Compound & Symmetry & System & Theory & Remark & Result \\
\hline
α-Al2O3 & R-3c & Hf on Al's site next to Mg on Al's site, in its lowest form at each charge & HSE & the supercell may bias an open shell's anisotropy; not checked against measurements & lowest principal value of the defect elastic dipole, q = +1, Fermi energy at the valence-band maximum (expansion positive) 22.2 eV; middle eigenvalue of the elastic dipole tensor, charge state +1, E_F at the valence band maximum (positive for lattice expansion) 24.1 eV; elastic dipole tensor, max. principal value (q = +1, E_F at VBM, > 0 for expansion) 27.3 eV \\
Hf at one outermost-plane Si site of the Si-terminated hexagonal MoSi2(10-11) slab & - & - & rev-vdW-DF2 & - & signed vertical distance of Hf above the clean slab's top atoms 0.16 Å; Hf off-centering distance 0.23 Å; d_min(Hf–Si) 2.72 Å; d_min(Hf–Mo) 2.72 Å; net Bader charge of Hf 1.11 e; maximum host-atom displacement Δr_max 0.23 Å \\
wurtzite ZnO & P63mc & Ag on Zn's site next to Sn on Zn's site, charge +2, spin 1/2, about C1 symmetry, nucleus: Sn with 5 O at 1.96 to 2.15 Å, part of the defect, 3.24 Å from the atom with the most spin & DD-PBE0 on HSE06 geometries & - & Voronoi atomic spin population ρ -0.001 electrons \\
SnCl4 adsorbate on a distorted, bare cubic TaN(100) slab & - & intact molecule, surface coverage 0.65 nm^-2 & r2SCAN+rVV10 & partly dissociated, with a bond stretched by over 18%; the thin slab distorts; the surface is metastable, as it has a lower form; at best metastable, as a reacted form is lower in r2SCAN+rVV10 & net QTAIM charge of the adsorbate -1.44 e; ΔΦ 0.72 eV \\
bare Ag(111) surface & - & ordered monolayer of the thiol C11H25NS (R-SH → RS* + ½ H2, R = 11-aminoundecyl), areal density 5.56 nm⁻², 2-molecule supercell & optB88-vdW on rev-vdW-DF2 geometries & this kind of calculation missed its lab check; without the metal adatoms that real thiolates bind; such changes were mostly too negative; noisy by about 0.05 eV & work function change upon coating -1.23 eV \\
H-adlayer-covered stepped Rh(211) & - & 15.5 H/nm² & RPBE on rescaled rev-vdW-DF2 geometries & the same calculation in rev-vdW-DF2 missed its lab check on pure metals & average adsorption energy per H atom with respect to ½ H2(g), negative for exothermic adsorption -0.33 eV \\
amorphous InZnO_x (In/Zn = 5/1) & - & O atom (bonded to 4 In at 2.14 to 2.35 Å), pristine structure from quench run 7 & r²SCAN & such values missed their lab check; a learned potential made the glass & ¹⁷O NMR quadrupolar coupling parameter C_Q 3.54 MHz; asymmetry parameter of the nuclear quadrupole interaction 0.32 \\
reaction Ru(MeCp)2* → Ru(MeCp)* + (MeCp)* on Ru(0001) precovered with 10.1 H per nm² & - & supercell area of 1.59 nm² & harmonic transition-state theory on RPBE//rev-vdW-DF2 & the search may have missed a lower arrangement of the layer; DFT didn't follow the whole path; may be too fast, as any rise to the separated fragments isn't counted; the reactant is unbound in this method, so this means little & log10 of the forward rate constant in s⁻¹ at 200 °C -5.5; log10 of the forward rate constant in s⁻¹ at 300 °C -2.3; log10 of the forward rate constant in s⁻¹ at 400 °C -0.1 \\
V_S–O complex near the a-HfO2/1L-WS2 interface & - & 1L-WS2 side of interface 1, defect-interface separation 1.5 Å & HISS & one site in one model; shallow levels aren't counted & lowest-energy charge state throughout the monolayer WS2 gap 0.00 e \\
(111)-oriented TiN with one NH on every N site of the next growth layer & - & C atom (in C6H18N3Ti; bonded to 2 H, N and C; one of 2 alike) of the adsorbed product of the step N-Ti(NEtMe)3* + NH3 → N-Ti(NH2)(NEtMe)2* + HNEtMe (earlier: Ti(NEtMe)4 binds at N-H and loses NEtMe as HNEtMe), θ = 1.08 nm⁻² & r2SCAN on r2SCAN+rVV10 geometries & an idealized termination; the product may have lower forms & ground-state QTAIM charge of C 0.38 e; range of initial-state C 1s core-level shifts among like atoms (max − min) 0.15 eV \\
the reaction BH3* + F* → BH2* + HF* on Pt(111) & - & - & harmonic transition-state theory on rev-vdW-DF2 & this method missed its lab check on barriers; only an estimate, as no saddle converged & 300 °C reverse rate constant per site at unit coverages, log10(k/s⁻¹) 5.4 \\
amorphous In-Ga oxide (In:Ga = 1:2) & - & Ga atom (neighbours O at 1.77, 1.86, 1.86 and 1.93 Å; nearest metal Ga at 3.15 Å), defect-free, quenched sample 7 & r2SCAN ΔSCF & not checked against measurements; a learned potential made the glass & XPS chemical shift ΔE_b of the Ga 2p level relative to its mean in the defect-free film -0.18 eV \\
quartz (SiO2) & P3221, #154 & K_i center, charge 0, spin 1/2, about C1 symmetry, nucleus: K with 7 O at 2.40 to 2.76 Å, part of the defect, 2.93 Å from the atom with the most spin & HSE & this charge is never the stable one; the isotropic part lacks core polarization & ³⁹K hyperfine coupling, principal component smallest in absolute value 2.48 MHz; second-largest-magnitude principal hyperfine constant of ³⁹K 2.50 MHz; largest-magnitude principal value of the ³⁹K hyperfine tensor 2.82 MHz \\
MgO (magnesium oxide) & - & V_Mg–Sc_Mg complex, lowest-energy configuration for each charge state & HSEsol & the supercell may bias an open shell's anisotropy; not checked against measurements & lowest eigenvalue of the elastic dipole tensor in charge state 0 (positive for lattice expansion) 3.3 eV; second-largest principal component of the elastic dipole tensor for charge state 0 (positive if the defect expands the lattice) 5.3 eV; largest principal value of the elastic dipole tensor in charge state 0 (positive for lattice expansion) 6.0 eV \\
AlN (aluminum nitride) & - & Zn_Al–Be_Al complex, lowest-energy configuration for each charge state & HSE & the pair may not be bound; not checked against measurements & relaxation volume ΔV_rel of the -2 charge state, Fermi energy at the valence band edge 0.7 Å³; relaxation volume in charge state -2 with the Fermi level at the conduction band minimum -13.3 Å³; dE_f/dε_∥ ((001) biaxial strain, tension positive, charge state -2, E_F = E_VBM) -217 meV/%; strain sensitivity of the defect formation energy under [100] uniaxial tensile stress, signed minimum over orientations (q = -2, Fermi level at VBM) -79 meV/%; max ∂E_form/∂ε for [100] uniaxial stress, tension positive, maximum taken over orientations, charge state q = -2, ε_F = VBM -76 meV/% \\
thermal ALD of Cu on Cu(111) from [Cu(N,N'-diisopropylacetamidinate)]2, then SiH4 & - & doses: 10 Pa for 2 s then 100 Pa for 10 s, with 5 s purges, iPr-amd: N,N'-diisopropylacetamidinate & a mean-field microkinetic model on rev-vdW-DF2 (worse than guessing on published processes) & this model missed its lab check; the precursor already loosens a ligand as it lands; the model has no sink for the precursor's carbon, so any that stays limits growth; unlimited, CVD-like growth from an endless supply of gas, with solid Si favoured & net Cu GPC at 100 °C 8.7 atoms/nm²; net Cu GPC at 200 °C 250 atoms/nm²; net Cu GPC at 300 °C 4300 atoms/nm² \\